1. one iridium atom adsorbed on the (111) surface of iridium already carrying 9.7 oxygen atoms per square nanometer, lateral cell area: 1.03 nm²: rev-vdW-DF2 (remark: the layer rearranges into a higher form than its reference, and a lower one may exist; the search may have missed a lower arrangement of the layer) nearest-neighbor distance from adsorbate Ir to surface Ir 2.53 Å